Calculated properties

Calculations on RbAg$_{7}$Br$_{12}$ (No. 204) with HSE06 yield a largest absolute integrated magnetization in any Ag atomic sphere of 0.24 μB and a largest absolute integrated magnetization in any Br atomic sphere of 0.19 μB.
Calculations on K2ZnSnBr6 (R3) with r²SCAN + spin-orbit coupling yield a SOC-induced valence-band spin splitting of 11 meV and a conduction-band spin splitting of 0.00 meV.
Calculations on AgHg$_{3}$SbO$_{6}$ (No. 167) with r²SCAN yield an average Bader volume of Ag of 19.1 Å³, an average Bader volume of Hg of 21.6 Å³, an average Bader volume of Sb of 8.9 Å³ and an average Bader volume of O of 12.8 Å³.
Calculations on K$_{5}$ClF$_{4}$ (No. 166) with r²SCAN yield a shortest K–F bond length of 2.69 Å and a shortest K–Cl bond length of 3.03 Å.
With r²SCAN, we obtain for Nb$_{2}$CuIn (No. 123) an average Bader charge of Nb of 0.49 e, an average Bader charge of Cu of -0.61 e and an average Bader charge of In of -0.36 e.
Calculations on Ta$_{5}$Nb$_{4}$Ir (No. 123) with r²SCAN yield a DOS at E$_{F}$ with SOC of 1.11 per eV per atom and a SOC-corrected cohesive energy of 7.09 eV atom⁻¹.
With r²SCAN, we obtain for V$_{4}$InGaC$_{2}$ (No. 187) a Ga quadrupolar coupling magnitude of 54.5 MHz, a highest ν$_{NQR}$(Ga) of 27.3 MHz, a principal EFG component V$_{zz}$ at the C site of 0.11 ×10²¹ V/m² and a η of the EFG at C of 0.00.
Calculations on CaZnGa$_{4}$ (No. 63) with r²SCAN yield a principal EFG component V$_{zz}$ at the Ca site of -0.48 ×10²¹ V/m², a η of the EFG at Ca of 0.17, a Ca quadrupolar coupling magnitude of 0.475 MHz, a highest ν$_{NQR}$(Ca) of 0.102 MHz, a principal EFG component V$_{zz}$ at the Zn site of -0.58 ×10²¹ V/m² and a η of the EFG at Zn of 0.55.
Calculations on MnTa$_{2}$NbS$_{8}$ (No. 25) with r²SCAN+rVV10 yield a shortest Mn–S bond length of 2.36 Å, a shortest Ta–S bond length of 2.43 Å and a shortest Nb–S bond length of 2.46 Å.
Calculations on Sr$_{2}$ZnPN (No. 11) with r²SCAN yield an average Bader charge of Sr of 1.44 e, an average Bader charge of Zn of 0.47 e, an average Bader charge of P of -1.54 e and an average Bader charge of N of -1.81 e.
With r²SCAN, we obtain for Sr$_{2}$RhZn$_{3}$ (No. 25) a principal EFG component V$_{zz}$ at the Rh site of 2.46 ×10²¹ V/m² and a η of the EFG at Rh of 0.50.
Calculations on Ni$_{7}$Pt$_{5}$ (No. 3) with r²SCAN yield a DOS at E$_{F}$ with SOC of 0.80 per eV per atom and a SOC-corrected cohesive energy of 4.90 eV atom⁻¹.